DFT results

At the r2SCAN + transition-state theory level, low-density amorphous InGaZnO₄ (5.24 g/cm³) with an O vacancy (168-atom model no. 8) (remark: a learned potential made the glass; not checked against measurements) shows a log10 of the defect's diffusivity in cm²/s (charge +2, at 100 °C) of -23.1, a log10 of the defect's diffusivity in cm²/s (charge +2, at 200 °C) of -18.4, a log10 of the defect's diffusivity in cm²/s (charge +2, at 300 °C) of -15.3 and a log10 of the defect's diffusivity in cm²/s (charge +2, at 400 °C) of -13.2.
According to r2SCAN on r2SCAN+rVV10 geometries, a surface Al atom (bonded to 7 Al, and to O of the adsorbate; 0.3 Å above the adsorbate-free surface's top heavy atom) beside intact adsorbed MoO2Cl2 on Al(111) (clean surface) (0.91 nm⁻² coverage) (remark: partly dissociated, with a bond stretched by over 18%; at best metastable, as a reacted form is lower) has a Bader charge of Al (ground state) of 1.03 e and a Bader charge of Al (with the core hole, counting its charge) of -0.24 e.
At the B2GP-PLYP-D3(BJ)//ωB97X-D3(BJ) level, the gas-phase reaction e + Si(OH)₂ → OH⁺ + Si(OH) + 2e (remark: not checked against measurements) shows a thermochemical threshold energy at 0 K of 18.25 eV.
At the optB88-vdW//r2SCAN+rVV10 level, the reaction O-H* + Hf(OtBu)4 → O-Hf(OtBu)3* + tBuOH (Hf(OtBu)4 = tetrakis(tert-butoxo)hafnium) at a full inhibitor layer of (dimethylamino)trimethylsilane (bound by SiMe3(NMe2) + H* → SiC3H9* + C2H7N; 2.8 per nm²) on OH-terminated amorphous SiO₂ (4.1 OH nm⁻²) (1.45 nm² of surface per supercell) (remark: not checked against measurements; from a constrained structure, not a true saddle; one patch of a glass that a learned potential made; the slab has a lower form) shows a transition-state energy (relative to the separated reactants) of 0.98 eV and an activation barrier (from the adsorbed state) of 2.19 eV.
According to LC-ωPBE-D3(BJ)/SMD//B3LYP-D4, Ge–O bond cleavage in GeCl₃-OGeH₃ (a cluster model of GeO₂) by HCl in aqueous solution (associative reaction path, 1 M etchant as a preformed complex, 3 added explicit waters) (remark: this method missed its lab check; the change with temperature is unreliable) has a log10 of the Eyring rate per bond in s⁻¹ (80 °C, 1 mol/L of preassociated etchant) of 3.2.
At the r2SCAN-D4//ωB97X-D3(BJ) level, gaseous MoCl(NH2) (name: amidochloromolybdenum) (remark: not checked against measurements) shows a vertical ionization energy of 8.12 eV, an adiabatic ionization energy of 7.59 eV and a vertical electron affinity of 0.55 eV.
At the B2GP-PLYP-D3(BJ)//ωB97X-D3(BJ) level, the gas-phase dissociative electron attachment e⁻ + SnCl3(NH2) → SnCl3⁻ + NH2 (remark: not checked against measurements) shows a thermochemical threshold energy at 0 K of -1.15 eV.
According to PBEsol on rescaled r2SCAN geometries, a freestanding 0.44 nm thick membrane with (101) surface orientation, made of tetragonal titanium trialuminide [I4/mmm] (D022 structure, 5 atomic layers, both faces Al-terminated and cut 0.87 Å above the next Al layer, 300 K, current along [010]) (remark: not checked against measurements; functionals differ widely on its moments) has a ballistic conductance per width (Fermi level shifted by -0.2 eV) of 3.73 G₀/nm, a ballistic conductance per width (Fermi level shifted by -0.1 eV) of 3.66 G₀/nm, a ballistic conductance per width (Fermi level shifted by +0.1 eV) of 5.02 G₀/nm and a ballistic conductance per width (Fermi level shifted by +0.2 eV) of 4.29 G₀/nm.
According to PBEsol + Boltzmann transport with a constant mean free path, tetragonal B2 Ge1 Ta5 [I4/mcm] (r2SCAN-relaxed structure) (remark: not checked against measurements) has a transverse orbital magnetoresistance Δρ/ρ (averaged over three axes, with field times mean free path at 100 T nm) of 1.9 %, a transverse orbital magnetoresistance Δρ/ρ (averaged over three axes, with field times mean free path at 1000 T nm) of 52 %, a longitudinal orbital magnetoresistance Δρ/ρ (averaged over three axes, with field times mean free path at 100 T nm) of 0.55 % and a longitudinal orbital magnetoresistance Δρ/ρ (averaged over three axes, with field times mean free path at 1000 T nm) of 9.1 %.
According to ωB97M-V//r2SCAN+rVV10, Si(OEt)4 adsorbed on fluorinated monoclinic HfO2(-111), with 18.3 F per nm² (intact molecule, surface coverage 0.76 nm^-2) (remark: not checked against measurements; the surface is metastable, as it has a lower form; a bond of the surface opens) has an adsorption energy (negative if bound) of -1.83 eV.
At the ωB97M-V//ωB97X-D3(BJ) level, the gas-phase dissociation RhCp(CO)(OH2) → RhCp(CO) + H2O (remark: not checked against measurements; a ground state's spin is unsure) shows a bond dissociation energy at 0 K of 0.74 eV.
At the DLPNO-CCSD(T)/CBS//B3LYP-D4 plus ωB97M-V/SMD solvation with no outer waters level, the aqueous equilibrium [VO2(H2O)4]⁺ + HF ⇌ [VOF(OH)(H2O)3]⁺ + H2O (remark: not checked against measurements, and ωB97M-V/SMD's mean absolute error on binding constants is 8.1 log units) shows a log10 of the equilibrium constant at 25 °C of -1.5.
According to PBE0-D3(BJ)//ωB97X-D3(BJ), the In(SH)₂⁻ + SH channel of dissociative attachment to In(SH)₃ in the gas phase (remark: not checked against measurements) has a thermochemical threshold energy at 0 K of 0.47 eV.
According to rev-vdW-DF2, the reaction TiCpCl2* → TiCpCl* + Cl* on Si-terminated C54-TiSi2(111) has a Ti-Cl distance in the transition state (breaking bond) of 3.42 Å, a magnitude of the transition state's imaginary frequency (rigid slab) of 34 cm-1, a net Bader charge on the adsorbate in the transition state of -0.30 e and a zero-point correction to the forward barrier of -0.02 eV.
At the HSE06 on r2SCAN+rVV10 geometries level, 12.5 cat.% Al + 6.25 cat.% Ge co-doped tetragonal HfO₂ (P42/nmc) with compensating O vacancies on 3.12% of O sites (unstressed, disorder represented by a single Hf₂₆Al₄Ge₂O₆₂ quasirandom cell) (remark: the same calculation in r2SCAN+rVV10 missed its lab check; the polar phase is strongly distorted; the tetragonal cell is distorted, and is tetragonal only on average) shows an energy relative to the polar Pca21 phase of -80.3 meV per formula unit.
At the LC-ωPBE-D3(BJ)/SMD//B3LYP-D4 level, the aqueous cleavage of the Si-N bond of Si(NH2)2-NH in the ring Si(NH2)2NH(SiH2NH) (a cluster model of silicon nitride) by water (in neat water with 3 additional explicit waters, associative route) (remark: this method missed its lab check; the change with temperature is unreliable; ωB97M-V's Si-N barriers are far below those from measured etch rates) shows a log10 of the Eyring rate per bond in s⁻¹ (80 °C, in pure water) of 1.2 and a log10 of the Eyring rate per bond in s⁻¹ (160 °C, in pure water) of 1.9.
According to PBEsol, a single cobalt atom on the (0001) face of titanium (remark: the program warned about an electronic state; functionals disagree on its spin) has a distance to the nearest Ti atom (at the easiest hop's saddle) of 2.17 Å, a height above the clean surface's outermost atom (at the easiest hop's saddle) of 1.53 Å and a magnitude of its Hirshfeld spin moment (at the easiest hop's saddle) of 0.04 μB.
According to r2SCAN+rVV10//rev-vdW-DF2, Ta(NH)I* + H* → Ta(NH)* + HI* on the N-terminated ε-TaN(101̄1) surface (remark: the same calculation in rev-vdW-DF2 missed its lab check; only an estimate, as no saddle converged; the top lies below the separated reactants or products) has an activation barrier from the separately adsorbed reactants of 2.37 eV.
At the PBEsol level, wurtzite AlN alloyed with Mg and Sn at 25% and 25% of the cation sites, respectively (unstressed, disorder represented by a single Al₂₄Mg₁₂Sn₁₂N₄₈ quasirandom cell) (remark: the same calculation in r2SCAN+rVV10 missed its lab check) shows an optical permittivity perpendicular to c of 5.56 and an optical permittivity along c of 5.88.
According to r2SCAN+rVV10//rev-vdW-DF2, SiH-covered Ir(211) (slab area 1.09 × 10⁻¹⁴ cm² per cell) has a mean formation energy per adsorbate (0.9 per nm², against SiH4(g) and H2(g)) of -3.22 eV, a mean formation energy per adsorbate (3.7 per nm², against SiH4(g) and H2(g)) of -3.02 eV, a mean formation energy per adsorbate (5.5 per nm², against SiH4(g) and H2(g)) of -2.71 eV, a mean formation energy per adsorbate (7.3 per nm², against SiH4(g) and H2(g)) of -2.50 eV, a mean formation energy per adsorbate (9.1 per nm², against SiH4(g) and H2(g)) of -2.31 eV and a mean formation energy per adsorbate (11.0 per nm², against SiH4(g) and H2(g)) of -2.13 eV.
According to r2SCAN+rVV10, an N atom (in H3NSi3; bonded to 3 Si, and to Ru of the surface) of reacted trisilylamine (split into H6NSi3 (on Ru) and 3 × H (on Ru)) on Ru(0001) (clean surface) (0.99 nm⁻² coverage) (remark: other products may be lower) has a shortest bond length N-Si of 1.80 Å, a longest bond length N-Si of 1.82 Å, a bond length N-Ru (to the surface) of 2.20 Å and a height above the adsorbate-free surface's top heavy atom of 2.2 Å.
At the HSE06 level, Oᵢ in beta-silicon nitride (most favourable atomic arrangement for each defect charge) (remark: the supercell may bias an open shell's anisotropy; a charge isn't stable at this strain; not checked against measurements) shows a change in formation energy at a hydrostatic volume change of -1.5% (charge +1, Fermi level at the valence band top) of 252 meV, a change in formation energy at -2% biaxial strain in the (001) plane (charge +1, Fermi level at the valence band top) of 728 meV and a change in formation energy at -1% strain under uniaxial stress along [100] in the most favourable orientation (charge +1, Fermi level at the valence band top) of 48 meV.
At the scalar-relativistic r2SCAN level, an isolated pair of neutral Rh and Te atoms (lowest electronic state found, spin-unrestricted) shows an expectation value of S² (0.8 Å apart) of 0.76, an expectation value of S² (0.9 Å apart) of 0.76, an expectation value of S² (1 Å apart) of 0.76, an expectation value of S² (1.1 Å apart) of 0.76, an expectation value of S² (1.2 Å apart) of 0.76 and an expectation value of S² (1.3 Å apart) of 3.76.
At the rev-vdW-DF2//r2SCAN+rVV10 level, CF₂ on freestanding 1L-MoS₂ (intact molecule, surface coverage 0.72 nm^-2) (remark: not checked against measurements) shows an adsorption energy (negative if bound) of -0.16 eV.